Simulation summary

ordered In0.5Ga0.5As [Amm2] was studied in PBE, where its Debye temperature from elastic constants equals 269.3 K.

Within LDA, titanium dioxide [Fd-3m] is found to have a calculated band gap of 3.1 eV. In the lab, TiO2 (anatase, I41/amd) shows a band gap of 3.2 eV (bulk).